a-InGaZnO4, Zn atom (bonded to 4 O; 4.00 Å from the defect) at an O vacancy (charge 0; the missing O was bonded to 1 In, 1 Ga and 2 Zn; nearest metals In at 1.7 Å, Zn at 1.9 Å, Zn at 2.1 Å, Ga at 2.6 Å and In at 3.3 Å); r2SCAN meta-GGA (remark: not checked against measurements; a learned potential made the glass; with the core hole its sign may differ); initial-state Zn 1s binding-energy shift (relative to its element's mean in the defect-free film): -0.03 eV; initial-state Zn 1s binding-energy shift (relative to the same atom without the defect): 0.11 eV